First-principles data

[HSE06 hybrid DFT] Ru3Sn7 in Im-3m, Os substituting for Ru, 1 in 12: calculated HOMO-LUMO energy gap ΔE_HL = 0.000 eV
[PET-OMat-S (machine-learned potential)] Hf2NbCN2 in I4mm, #107, Ti substitutional on Hf (next to 4 C and 2 N), 1 out of 10: substitutional energy = 0.13 eV
[r2SCAN+D4] BiAlO3(001) surface in Pcca, #54, 14.7 Å thick film: calculated direct gap E_g,dir = 2.381 eV
[HSE06 hybrid DFT] RbGaH2 in Pnma, #62, Sr substitutional on Rb, 1 out of 16: calculated HOMO-LUMO energy gap ΔE_HL = 0.000 eV
[r2SCAN meta-GGA] InGa2AlAs4 in C2/m, #12, neutral As antisite on the Ga site, calculated in a cell of 32 atoms: average DOS within approximately ±0.4 eV of the Fermi level = 0.321 states/eV per atom
[PET-OMAD-S+D3(BJ) (machine-learned potential)] tetragonal yttrium niobate in I4_1/a, #88, Sb substitutional on Y, 1 out of 8 (remark: doubtful: the cell's symmetry or starting geometry may have kept it from a lower structure): substitutional energy = 7.11 eV
[r2SCAN+D3(BJ)-ATM] InTeS2 in R-3m, #166: calculated band gap = 0.00 eV
[GGA-PBEsol] Pt3B2 in R-3c, C substituting for B, 1 in 16: substitutional energy = 2.99 eV
[HSE06+D3] CaOCl in C2/m, sheet, 3 layers: average nearest-neighbor distance = 2.195 angstrom, vertical distance between the top and bottom atoms = 23.46 angstrom, mean layer spacing = 8.852 angstrom
[r2SCAN meta-GGA] GdPd2Ga3 in P6/mmm, #191: ΔH_f = -0.77 eV per atom
[HSE06 hybrid DFT] MgCuSTe in Cc, #9 (remark: doubtful: it includes the strain energy of another functional's geometry): mixing energy relative to Cu2STe and Mg2STe in the I-42d structure = 41.12 meV/atom
[BEEF-vdW] AuSn2Sb in R3m, (11-20) surface, 6.2 Å film: WF = 4.46 eV
[r2SCAN meta-GGA] Sr2HfBiO6(010) surface in P2_1/c, #14, 8.9 Å thick film: E_surf = 0.87 J/m2
[r2SCAN+D4] In4GaAl2P7 in Imm2, Se substituting for P (site 3 of 7), 1 in 14: substitutional energy = 0.63 eV
[DFT-LDA] Y8SiSe3S4 in R-3m, #166, Te substitutional on Se, 1 out of 6: average DOS within approximately ±0.4 eV of the Fermi level = 0.374 states/eV per atom
[r2SCAN meta-GGA] Lu2GeSiO7 in Cm, #8, neutral Lu monovacancy, 33-atom supercell, referenced to the pure elements (remark: doubtful): E_form = 15.44 eV